BaZnSi [P63/mmc]; DFT (r2SCAN); theoretical density: 4.75 g/cm3; E_compound − E_competing phases: -30 meV/atom; cohesive energy: 3.19 eV atom⁻¹; density of states at the Fermi energy: 0.21 per eV per atom
monoclinic CaThTe3 [C2/m]; DFT (r2SCAN); ΔHf: -1.6 eV atom⁻¹
tetragonal MgMo2B2 [P4/mbm]; DFT-PBEsol; theoretical density: 7.07 g/cm3; density of states at the Fermi energy: 0.65 per eV per atom
monoclinic Ba2P7I [P2_1/m]; r2SCAN+rVV10; theoretical density: 3.87 g/cm3; E_compound − E_competing phases: -34 meV/atom; cohesive energy: 3.95 eV atom⁻¹
orthorhombic ZrPdAu [Cmcm]; DFT (r2SCAN); ΔHf: -0.8 eV atom⁻¹
H2N–Si(NH)–NH–Si–NH2 surface dimer (strain ε = −1%); VASP (PBE, initial state); Si 2p XPS shift of the right-hand atom: 0.58 eV
orthorhombic Zr5Ga2Si [Cmcm]; DFT (r2SCAN); theoretical density: 6.47 g/cm3; E_compound − E_competing phases: 12 meV/atom; cohesive energy: 5.53 eV atom⁻¹; density of states at the Fermi energy: 0.53 per eV per atom
tetragonal DyNi2Sb2 [P4/nmm], (101)-oriented surface; RPBE; energy of carbon adsorption with the revised Perdew–Burke–Ernzerhof (RPBE) functional: 2.61 eV
delta-TaN [Fm-3m]; r2SCAN+rVV10; magnetic moment per atom: 0.0 Bohr magnetons per atom
Ag3Pd/Pt/Os(0001), 0 °C; RPBE harmonic vibrations; adsorbate–substrate stretch frequency of on-top CO: 425 cm⁻¹
SiO2 molecular sieve with the ATO structure at 6 bar and 207 K, pure Kr; VASP (PBE-D3); intracrystalline diffusion barrier: 0.350 RT; log₁₀ of Henry's constant KH in mmol/(g·bar): 2.77
CsNbRh5As2 [P4/mmm]; DFT-PBE; theoretical density: 8.20 g/cm3; cohesive energy: 5.25 eV atom⁻¹; density of states at the Fermi energy: 0.67 per eV per atom